First-principles data

crystal  case  functional  remark  electronic reaction energy [eV]  reaction free energy with each gas at 1 bar (200 °C) [eV]  reaction free energy with each gas at 1 bar (300 °C) [eV]  reaction free energy with each gas at 1 bar (400 °C) [eV]
reaction Ru(dmpd)2(g) + 28 H2O(g) → Ru(s) + 14 CO2(g) + 39 H2(g)  dmpd: 2,4-dimethylpentadienyl  optB88-vdW//rev-vdW-DF2  this method missed its lab check, putting depositions too far uphill  12.26  -7.11  -9.71  -12.40
reaction Rh(C2H4)2Cp(g) + 1/4 CH3OH(g) → Rh(s) + 2 C2H4(g) + 5/2 C2H2(g) + 1/4 CO(g) + 1/2 H2(g)  -  r2SCAN+rVV10//rev-vdW-DF2  this method missed its lab check, putting depositions too far uphill  6.44  2.98  2.35  1.72
the reaction MoF5(g) + 5/3 (CH3)2NNH2(g) → Mo(s) + 5/3 CH3NCH2(g) + 5/6 N2(g) + 5 HF(g)  -  r2SCAN+rVV10//rev-vdW-DF2  this method missed its lab check, putting depositions too far uphill  2.07  -1.45  -2.11  -2.77